{"compound": "free pair of neutral iron and platinum atoms", "system": "lowest electronic state found, unrestricted calculation", "method": "scalar-relativistic Hartree-Fock", "remark": "unlike r2SCAN's", "Nα − Nβ at R = 0.45 Å": 2, "Nα − Nβ at R = 1.3 Å": 4, "Nα − Nβ at R = 1.6 Å": 6, "Nα − Nβ at R = 1.8 Å": 6}
{"compound": "gas-phase reaction e + PF5 → PF4 + F⁺ + 2e", "method": "CCSD(T)//ωB97X-D3(BJ)", "remark": "not checked against measurements", "thermodynamic threshold energy at 0 K [eV]": 23.02}
{"compound": "A-La2O3", "system": "substitutional Si impurity at the O site, 2d site, 4 La + 3 O neighbours, mean distance 2.60 Å", "method": "HSE06", "shortest Si–La bond length, q = -2 [Å]": 2.68, "silicon displacement from the lattice site in the -2 charge state [Å]": 0.37}
{"compound": "SiCl4 adsorbed at the bare (110) facet of NiAl", "system": "coverage 1.08 per nm², reacted: split into SiCl3 (on Al and Ni) and Cl (on Al and Ni), 1 Si-Cl bond opened", "method": "vdW-DF2", "remark": "the same calculation in r2SCAN+rVV10 missed its lab check; other products may be lower", "reactive adsorption energy relative to the gas-phase molecule (negative = exothermic) [eV]": -0.86}
{"compound": "tantalum at the coincidence-lattice interface of molybdenum (110) with the nitrogen-terminated (0001) face of WC-type TaN", "system": "substitution at the most open Mo site, coverage one solute per 1.05 nm², 15 and 14 surface cells matched, relative rotation 0.4°, TaN strained 1.4% and -0.7%", "method": "r2SCAN", "remark": "not checked against measurements; an idealized interface, with no sites tried inside the TaN", "energy of the segregated solute minus that of the solute on a substitutional site in bulk Mo [eV]": 0.09}
{"compound": "intermetallic LiAl", "space_group": "Fd-3m", "system": "chemical (antisite) disorder, LRO parameter 0.75, ordered = 1, random = 0", "method": "PBEsol", "mass density [g/cc]": 1.75, "volume dilatation referred to a perfect lattice of as many sites (uncertain by no less than 0.5 percentage points) [%]": 1.0}
{"compound": "beta-Si3N4", "system": "substitutional Ir impurity at the Si site, spin magnetic moments of 1 and 0 μB in charge states -4 and -5, respectively", "method": "DD-r2SCAN + one-dimensional multiphonon theory with HSE06 coupling", "remark": "an unsure charge correction; the repulsion is overstated; such values missed their lab check badly, and real capture can be far faster", "direct multiphonon electron capture cross-section at room temperature, charge state -4 [cm²]": 1.2e-24}
{"compound": "amorphous SiO2 with 4.1 OH/nm²", "system": "dicarbonyl(cyclopentadienyl)(ethyl)ruthenium adsorbed, 1.45 nm² of surface per supercell", "method": "transition-state theory on ωB97M-V//r2SCAN+rVV10", "remark": "not checked against measurements; one patch of a glass that a learned potential made; the slab has a lower form", "Arrhenius Ea for molecular desorption at 250 °C [eV]": 0.91, "base-10 logarithm of the rate constant for desorption of the intact molecule in s⁻¹ at 150 °C": 8.3, "base-10 logarithm of the rate constant for desorption of the intact molecule in s⁻¹ at 250 °C": 10.4, "base-10 logarithm of the rate constant for desorption of the intact molecule in s⁻¹ at 350 °C": 11.8, "base-10 logarithm of the rate constant for desorption of the intact molecule in s⁻¹ at 450 °C": 12.8}
{"compound": "am-InGaZnO4", "system": "O atom (bonded to 1 In, 1 Ga and 2 Zn; 2.89 Å from the defect) at interstitial H (charge +1; as a hydroxyl; nearest metals In at 2.5 Å, Ga at 2.6 Å, Ga at 2.7 Å, Zn at 2.7 Å and In at 3.0 Å)", "method": "r2SCAN", "remark": "such values missed their lab check; a learned potential made the glass", "oxygen-17 quadrupolar coupling C_Q [MHz]": 1.91, "asymmetry ηQ of the quadrupole coupling tensor": 0.35}
{"compound": "free pair of neutral cobalt and niobium atoms", "system": "zero of energy at infinitely separated atoms, lowest electronic state obtained", "method": "scalar-relativistic MP2", "remark": "not checked against measurements; less sure, as one determinant describes the pair poorly; far from CCSD(T), as second order isn't enough", "E_int at R = 1.2 Å [eV]": 28.19, "E_int at R = 1.3 Å [eV]": 12.49, "E_int at R = 1.5 Å [eV]": -2.188, "E_int at R = 1.6 Å [eV]": -5.246, "E_int at R = 1.8 Å [eV]": -7.339, "E_int at R = 2 Å [eV]": -5.433}
{"compound": "free pair of neutral oxygen and krypton atoms", "system": "zero of energy at infinitely separated atoms, lowest electronic state obtained", "method": "scalar-relativistic LDA", "remark": "not checked against measurements", "E_int at R = 0.45 Å [eV]": 820.2, "E_int at R = 0.5 Å [eV]": 607.7, "E_int at R = 0.6 Å [eV]": 353.1, "E_int at R = 0.7 Å [eV]": 211.0, "E_int at R = 0.8 Å [eV]": 123.9, "E_int at R = 0.9 Å [eV]": 71.41}
{"compound": "cobalt silicide (CoSi2)", "space_group": "Fm-3m", "system": "isolated 2.45 nm thick (111) slab, 24-atomic-layer slab, both surfaces Si-terminated, unrelaxed spacing of 0.77 Å to the subsurface Co layer, T = 300 K, transport along [10-1]", "method": "PBEsol on rescaled r2SCAN geometries", "remark": "not checked against measurements", "Sharvin conductance per unit width [G₀/nm]": 24.4, "ballistic conductance normalised to cross-sectional area [×10¹⁵ S/m²]": 0.771, "ballistic conductance per unit area normalised by its bulk value": 0.959, "conductivity normalised by its bulk value at the same constant τ": 0.763}
{"compound": "tantalum arsenide (TaAs)", "space_group": "I41md", "system": "isolated 1.21 nm thick (100) slab, 7-monolayer film, J ∥ [010], 300 K", "method": "PBEsol + non-self-consistent spin-orbit coupling on rescaled r2SCAN geometries", "remark": "not checked against measurements; functionals differ widely on its moments", "ballistic Landauer conductance per unit width at μ − EF = -0.2 eV [G₀/nm]": 3.04, "ballistic Landauer conductance per unit width at μ − EF = -0.1 eV [G₀/nm]": 3.02, "ballistic Landauer conductance per unit width at μ − EF = +0.1 eV [G₀/nm]": 2.12, "ballistic Landauer conductance per unit width at μ − EF = +0.2 eV [G₀/nm]": 2.03}
{"compound": "titanium aluminum nitride (TiAlN2)", "space_group": "I41/amd", "system": "substitutional Ni impurity at the Al site, atomically ordered alloy", "method": "optB86b-vdW on r2SCAN geometries", "remark": "not checked against measurements", "solution energy of Ni relative to bulk Ni and bulk Al [eV]": 3.12}
{"compound": "peroxide O-O dimer (self-trapped holes, defect charge +2) in amorphous In-Ga-O (1:2 In:Ga)", "system": "in a few-Å radius around a VBM O site, initial first shell: 3 In at 2.02, 2.08, 2.12 Å, εF at the CBM, w.r.t. the pristine host film", "method": "DD-PBE0", "remark": "a learned potential made the glass; not checked against measurements, and a related check on crystals missed; one site in one model", "formation energy in charge state +2 [eV]": 4.74}
{"compound": "hexagonal GaN", "system": "P–P complex (P(N)–P(N)), energetically preferred configuration in each charge state", "method": "DD-r2SCAN", "remark": "not checked against measurements", "lowest diagonal component of the elastic dipole tensor in its principal axes, for charge state +2 and a Fermi level at the valence band edge (positive if it swells the crystal) [eV]": 18.3, "P2 (principal elastic dipole components ordered P1 ≤ P2 ≤ P3, positive = expansive), q = +2, EF = E_VBM [eV]": 41.0, "most positive principal value of the elastic dipole tensor for charge state +2, Fermi level pinned at the VBM (positive for an expansive defect) [eV]": 44.9}